| compound | symmetry | system | functional | remark | result |
|---|---|---|---|---|---|
| chalcopyrite SnCdP2 | I-42d, tetragonal | Se at the Sn position (Se_Sn), substitution level 1/8 | MACE-MPA-0+D3(BJ) (machine-learned potential) | - | substitution energy E_sub 1.67 eV |
| DyAl | Pm-3m | (110) surface, 10.1 Å film | DFT (PBEsol) | - | avg. NN distance rNN 3.078 angstrom; slab thickness d between the centres of the outermost atoms 8.177 angstrom; minimum atomic pair distance r_min 3.065 angstrom |
| Sn4CoMn | - | (100) film, t ≈ 10 Å, outermost Sn atoms replaced with Pb | DFT (PBEsol) | - | DOS within ~0.2 eV of EF 0.767 states/eV per atom; spin polarization P close to the Fermi level -19.47 %; maximum site-projected spin moment 3.146 μB |
| Bi4In2Ba3 | C2/m, monoclinic | (010) face, slab thickness = 7.4 Å | optB88-vdW | doubtful: it includes the strain energy of another functional's geometry | surface energy γ 0.56 J m-2 |